crystal; case; functional; remark; per-O average adsorption energy relative to gaseous H₂O minus gaseous H₂, negative if exothermic [eV]
layer of atomically adsorbed O on the Ti₅Si₃(0001) face terminated by both Si and Ti; 4.2 O/nm²; rev-vdW-DF2; this method missed its lab check on pure metals; -2.23